First-principles data

r²SCAN predicts that a vacancy of S next to a vacancy of Zn in zinc-blende ZnS [F-43m] (charge 0, atom: S with 3 Zn at 2.25 to 2.27 Å, 2.2 Å from the defect) has a ground-state Bader charge of S of -0.89 e and a defect-induced change in the Bader charge on sulfur of 0.05 e.
optB88-vdW//rev-vdW-DF2 predicts that HCl dissociation (HCl* → Cl* + H*) on NiSi$_{2}$(111), Si terminated, at a Cl precoverage of 5.2 per nm² (lateral cell area: 1.15 nm²) (remark: the same calculation in rev-vdW-DF2 missed its lab check on clean surfaces' barriers; any barrier to entering the layer is left out) has an E$_{TS}$ − E(gas-phase reactant) of 0.07 eV.
HSE06 (relaxed in HSE06) gives an O vacancy filled by one H in amorphous In$_{2}$O$_{3}$ (150-atom simulation cells) (E$_{F}$ at the CBM, chemical potentials referenced to ½O$_{2}$ and ½H$_{2}$) (remark: a learned potential made the glass; not checked against measurements) a SD of E$_{form}$ over sites (charge state +1) of 0.28 eV.
GGA-PBEsol predicts that SiO$_{2}$(101)-supported Zn_2 (α-cristobalite phase, 2.4 –OSiMe3 and 2.4 –OH per nm² of surface) (lowest-energy structure found, unreacted with the surface) (remark: the same calculation in r2SCAN+rVV10 missed its lab check; an atom lies within the surface; may include a change of the surface itself; includes the cost of raising sunken adatoms to the surface; a cluster changed between flat and heaped in this method; the flat form isn't level) has a cluster binding energy per atom vs. separated adatoms on the surface (positive = bound) of 0.08 eV and a detachment energy of one atom to an isolated adatom of 0.16 eV.
GGA-PBEsol predicts that RP-phase Sr$_{5}$Ti$_{4}$O$_{13}$ with 1 Ba_Sr per 2 f.u. (P1 symmetry, relaxed to zero stress) (remark: not checked against measurements) has a theoretical bandgap energy of 1.79 eV.
GGA-PBEsol predicts that the band of the antisymmetric N-H stretch of weakly hydrogen-bonded NH2 bonded to Si (the higher in wavenumber of 2 such; one mode per cell) at the reacting site after the step N-H* + HfI4 → N-HfI3* + HI on β-Si$_{3}$N$_{4}$(0001) covered with NH$_{2}$ (6.0 nm⁻²) and NH (6.0 nm⁻²) (A$_{cell}$ = 1.5 nm²) (remark: not checked against measurements; the product may have lower forms; rough, from few k-points) has a per-cell infrared absorption intensity summed over x and y in the surface plane of 290 km/mol.
HSE gives the vacancy-W pair (VGa–WIn) in IGZO (InGaZnO$_{4}$) [P2/m] (Ga and Zn ordered in rows, charge -1, spin 1/2, on the In site with 6 O at a mean 2.19 Å, about C1 symmetry, nucleus: Zn with 4 O at 1.96 to 2.01 Å, 3.62 Å from the atom with the most spin) (remark: sensitive to the k-mesh) a ⁶⁷Zn electric quadrupole coupling e²qQ/h of 6.98 MHz, an asymmetry parameter of the electric-field-gradient (EFG) tensor of 0.65, a Voronoi spin population of the atom of 0.002 electrons, an atomic s spin population ρ$_{s}$ (PAW sphere) of 0.001 electrons and a p-orbital spin population in the atom's PAW sphere of 0.001 electrons.
detailed balance with unit sticking on r2SCAN+rVV10//rev-vdW-DF2 predicts that CH3Cl adsorbed on Al-terminated Ni2Al3(10-11) (remark: the same calculation in rev-vdW-DF2 missed its lab check on binding energies) has a log₁₀ of the desorption rate coefficient in s⁻¹ at 200 °C of 10.0, a log₁₀ of the desorption rate coefficient in s⁻¹ at 300 °C of 10.7 and a log₁₀ of the desorption rate coefficient in s⁻¹ at 400 °C of 11.2.
r2SCAN-D4//ωB97X-D3(BJ) gives the gas-phase proton-transfer reaction VCl$_{4}$ + H$_{2}$O$_{2}$ → V(OOH)Cl$_{3}$ + HCl (remark: the same calculation in ωB97M-V missed its lab check on activation energies) a doublet TS enthalpy relative to isolated reactants (T = 298 K) of -2.7 kJ/mol.
harmonic transition-state theory on optB88-vdW//rev-vdW-DF2 predicts that the decomposition of surface-bound Al(CH$_{3}$)$_{2}$Cl to surface-bound Al(CH$_{3}$)$_{2}$ and Cl on Al-terminated RuAl(100) bearing a Cp precoverage of 3.1 per nm² (lateral cell area: 1.61 nm²) (remark: the same calculation in rev-vdW-DF2 missed its lab check on clean surfaces' barriers; the barrier may be far too high, as the top wasn't joined to the reactant; any barrier to entering the layer is left out; no saddle, as the path falls straight to the products; may be too fast, as any rise to the separated fragments isn't counted) has a log10(reaction probability per collision from the gas) at 300 °C, site blocking by the layer ignored of -5.8.
rev-vdW-DF2 predicts that the reaction Si2Cl6* → SiCl2SiCl3* + Cl* on Si-terminated PtSi(011) (axes b < a < c) precovered with 3.8 PF3 per nm² (lateral cell area: 1.58 nm²) (remark: this method missed its lab check on clean surfaces' barriers; the layer has a lower arrangement that the search missed; the surface itself rearranges; DFT didn't follow the whole path) has an activation barrier relative to the adsorbed reactant of 0.84 eV and an E$_{TS}$ − E(gas-phase reactant) of 0.37 eV.
HSE06 on r2SCAN geometries gives an interstitial Ag impurity in hydrogenated silicon carbonitride dielectric (amorphous SiCN:H, [H] = 21 at.%) (Fermi energy at midgap) (remark: not checked against measurements; the glass is a bond-switching model; no lower charge was tried; the guest binds to a flaw of the glass in some cells) a preferred charge state of 1 e.